Calculated properties

YPS (Pnma) by perturbation theory (r2SCAN) => electronic permittivity, as AMSET was given it 10.7
SbP (Pnma), temperature: 600, bands: hse06, carriers: electrons, doping: 19 by perturbation theory (r2SCAN) => electronic permittivity, as AMSET was given it 17.9
SnGeSe2 (P21/c), temperature: 600, bands: hse06, carriers: electrons, doping: 19 by perturbation theory (r2SCAN) => electronic permittivity, as AMSET was given it 14.0
In2Al2GeTe4 (C2), temperature: 600, bands: hse06, carriers: electrons, doping: 19 by perturbation theory (r2SCAN) => electronic permittivity, as AMSET was given it 9.0